r2SCAN+rVV10 gives a surface O atom (bonded to 2 Ga, and to Ga of the adsorbate; 0.4 Å above the adsorbate-free surface's top heavy atom) beside reacted GaEt3 (split into C4H10Ga (on O) and C2H5 (on Ga)) on bare (010) face of beta-Ga2O3 (coverage 0.73 per nm²) (remark: the surface is metastable, as it has a lower form; other products may be lower) a smallest bonded O–Ga distance of 1.86 Å, an O-Ga bond length (max) of 1.87 Å and a d(O–Ga_ads) of 1.98 Å.